DFT results

Compound & Space group & Case & Method & Remark & Result \\
\hline
cubic perovskite CsMgF3 & - & - & PBEsol & - & max. Γ phonon freq. (computed cell) 389.9 cm⁻¹ \\
B20 CoSi & P213 & (001) surface, 6.6 Å film & WC & doubtful: it includes the strain energy of another functional's geometry & surface energy σ 2.37 J m-2 \\
(10-10)-oriented epsilon-TaN surface & P-62m, No. 189 & 16.5 Å slab & PBEsol & - & surface energy σ 3.00 J m-2 \\
CuInO2 & R3m & (11-20) surface, 3.5 Å film & vdW-DF-cx & - & theoretical minimum direct band gap 0.947 eV \\
monoclinic O6 Pb2 Ti1 Zr1 & Pm, No. 6 & V_O^0 defect (next to 2 Ti), 30-atom simulation cell, with respect to the elemental phases & LAK & doubtful: it includes the strain energy of another functional's geometry & formation enthalpy 5.23 eV \\
α-MoSi2 & I4/mmm & - & PBEsol & - & N(E) within ~0.4 eV of EF 0.118 states/eV per atom; direction-averaged Drude plasma frequency 2.406 eV; ab-plane unscreened plasma frequency 2.217 eV; free-carrier plasma energy in the c direction 2.745 eV; ρ0λ averaged over transport directions 51.91 10⁻¹⁶ Ω m²; ρλ perpendicular to the c-axis 58.70 10⁻¹⁶ Ω m² \\
rhombohedral Cr1 F3 & R-3c, No. 167 & Zn_Cr defect, with 25% zinc & PBEsol & - & a-axis lattice constant 4.948 Å; lattice constant c 13.33 Å; average distance from the dopant site to its 6 nearest neighbors 2.013 Å; per-atom volume change ΔV/V0 2.465 % \\
zinc-blende AlAs & F-43m & (110) surface, 8.0 Å film & PBE+D3(BJ) & doubtful: it includes the strain energy of another functional's geometry & surface energy σ 0.96 J m-2 \\